Calculated properties

Calculations on an O atom (bonded to 4 In; 2.64 Å from the defect) at an O vacancy holding two H (charge 0; as two H on metals; the missing O was bonded to 4 In; nearest metals In at 2.1 Å, In at 2.2 Å, In at 2.3 Å, In at 2.4 Å and Ga at 3.2 Å) in amorphous In-Ga-Zn-O (In:Ga:Zn = 4:1:1) with LAK on r2SCAN geometries (remark: such values missed their lab check; a learned potential made the glass) yield a ¹⁷O quadrupole coupling C_Q (eQV_zz/h) of 2.28 MHz.
Calculations on a zinc atom occupying a titanium lattice site (ZnTi) in tetragonal strontium titanium trioxide (charge -1, spin 1/2, about C1 symmetry, nucleus: O with 2 Ti at 1.98 to 2.10 Å and 3 Sr at 2.70 to 2.80 Å, 2.34 Å from the atom with the most spin) with PBEsol on HSE06 geometries (remark: this charge is never the stable one; some of the distortion may be the host's own) yield a ¹⁷O Fermi contact term of -27.1 MHz, a ¹⁷O dipolar hyperfine coupling T (A∥ = a<sub>iso</sub> + 2T) of -53.4 MHz, an electric quadrupole interaction constant eQV_zz/h of O-17 of -5.23 MHz and an atomic spin population (Voronoi partitioning) of 0.353 electrons.
Calculations on outward oxygen transport at the (111)-oriented copper surface (the most weakly bound atom of an adsorbed layer of 5.9 O atoms/nm² (3 per cell), with the others left on the surface, from its most stable site 2.15 to 4.3 Å deep to that up to 2.15 Å deep) with RPBE + harmonic transition-state theory on rescaled rev-vdW-DF2 geometries and vibrations (remark: not checked against measurements; metastable, as a structure with another adatom moved lies lower; a lower minimum on the inner side makes the barrier from there higher; the saddle leads to a state with another adatom moved) yield a log₁₀[k(200 °C)/s⁻¹] of 9.3, a log₁₀[k(300 °C)/s⁻¹] of 9.9 and a log₁₀[k(400 °C)/s⁻¹] of 10.3.
Calculations on an O atom (of a hydroxyl; neighbours Ga at 2.11 Å (which has 6 O), In at 2.18 Å (6 O), In at 2.51 Å (6 O); H at 1.008 Å; 1.01 Å from the defect) at interstitial H (charge +1; as a hydroxyl; nearest metals Ga at 2.5 Å, In at 2.5 Å, In at 2.6 Å, Ga at 2.7 Å and In at 2.8 Å) in amorphous In-Ga-Zn-O (In:Ga:Zn = 4:2:3) (1 eV broadening, energy scale calibrated to ZnO's measured peak) with LAK with a full core hole on r2SCAN geometries (remark: not checked against measurements; a learned potential made the glass) yield a maximum cross section σ<sub>max</sub> of the sole O K-edge absorption peak of 1.47 Mb.
With HSE, we obtain for a bismuth–carbon defect pair (BiSi–CSi) in elemental silicon (in its lowest form at each charge) a (0/-1) charge transition level above the VBM at -1.5% hydrostatic volume change of 0.996 eV, a (0/-1) charge transition level above the VBM at +1.5% hydrostatic volume change of 1.001 eV, a defect level (0/-1) above E<sub>v</sub> with -2% biaxial strain in the (001) plane, in the energetically preferred orientation of 0.882 eV, a defect level E(0/-1) − E<sub>v</sub> in the most stable orientation, uniaxially stressed along [110] to -1% strain of 0.901 eV and a defect level E(0/-1) − E<sub>v</sub> in the most stable orientation, uniaxially stressed along [110] to +1% strain of 0.935 eV.
With optB88-vdW//rev-vdW-DF2, we obtain for the reaction Ru(acac)2(CO)2* → Ru(CH3C(O)CC(CH3)O)(acac)(CO)2* + H* on Al-terminated RuAl(100) precovered with 1.9 CH3CH(CH2)CH3 per nm² (1.61 nm² cell, acac: acetylacetonate) (remark: the same calculation in rev-vdW-DF2 missed its lab check on clean surfaces' barriers) a transition-state energy relative to the adsorbed reactant of 1.27 eV and an E<sub>TS</sub>(covered) − E<sub>TS</sub>(clean), both relative to the gas phase of -0.27 eV.
Calculations on an O atom (bonded to 1 In and 2 Ga; to 2 Ga without the defect; 3.70 Å from the defect) at interstitial H (charge +1; as a hydroxyl; nearest metals Ga at 2.2 Å, In at 2.6 Å, In at 3.0 Å, Ga at 3.1 Å and In at 3.2 Å) in amorphous In-Ga oxide (In:Ga = 3:1) with HSE06 on r2SCAN geometries (remark: such values missed their lab check; a learned potential made the glass) yield a ¹⁷O quadrupole coupling C_Q (eQV_zz/h) of 4.70 MHz.
Calculations on the band of the Ru-O stretch of O bonded to Ru (one mode per cell) at the reacting site after the step RuO4 → RuO3* + O* on clean Ru(0001) surface (1.0 nm² cell) with GGA-PBEsol (remark: such values missed their lab check in r2SCAN+rVV10; the product may have lower forms) yield a harmonic normal-mode frequency of 947 cm-1.
With CCSD(T) with measured sublimation enthalpies, we obtain for the reaction MoCp(CO)2(NO)(g) + 1/9 NH3(g) → Mo(s) + 5/6 CpH(g) + 17/6 CO(g) + 5/9 N2(g) + 1/6 H2O(g) a reaction enthalpy at 298 K of -0.29 eV.
Calculations on a C atom (in C2H6N; bonded to 3 H and N; one of 2 alike) of the adsorbed product of the step Hf(NMe2)4 → Hf(NMe2)3* + NMe2* on clean rutile TiO<sub>2</sub>(110) (coverage 0.87 per nm²) with HSE06 ΔSCF on r2SCAN+rVV10 geometries (remark: not checked against measurements; the product may have lower forms) yield a core-level C 1s binding-energy shift relative to C bonded to 3 H and N in gaseous Hf(NMe2)4, a mean over 8 such atoms of 0.32 eV.
With r²SCAN, we obtain for an O atom (bonded to 3 In; to 4 In without the defect; 3.31 Å from the defect) at an O vacancy with one H 2.7 Å away (charge -1; as H on metal; the missing O was bonded to 4 In; the metals nearest to the vacant site are In at 1.9 Å, In at 2.3 Å, In at 2.6 Å, In at 2.7 Å and In at 2.8 Å) in amorphous In-Ga-Zn-O (In:Ga:Zn = 3:1:1) (remark: such values missed their lab check; a learned potential made the glass; it may ionize in a larger cell; metals trap two of the electrons, and in HSE06 such forms are almost never as stable as charge +1) a ¹⁷O quadrupole coupling C_Q (eQV_zz/h) of 4.04 MHz and an electric-field-gradient (EFG) asymmetry η of 0.75.
Calculations on the band of the Ru-O stretch of OH bonded to Hf and Ru (mixed with the bend of OH bonded to Hf and Ru; one mode per cell) at the reacting site after the step O-H* + Ru(EtCp)(dmpd) → O-Ru(EtCp)* + Hdmpd (dmpd = 2,4-dimethylpentadienyl) on hydroxylated monoclinic HfO<sub>2</sub>(-111) slab carrying 2.3 bridging and 2.3 terminal OH groups per square nanometer (1.3 nm² cell) with rev-vdW-DF2 (remark: such values missed their lab check in r2SCAN+rVV10; the product may have lower forms; less sure, as it couples to atoms that were held) yield a harmonic normal-mode frequency of 487 cm-1.